Calculated properties

r2SCAN+D3(BJ) predicts that a neutral vacant Se site (Va_Se) (site 2 of 3) in Mo2SSe3 (No. 187) (36-atom cell, from the pure elements) has an E_form of 3.02 eV.

DFT (PBE) predicts that P replacing S (P_S) in SnS2 (No. 141) (1 in 16) has a total magnetic moment per cell of 0.998 μB and a highest spin magnetic moment among all atomic sites of 0.285 μB.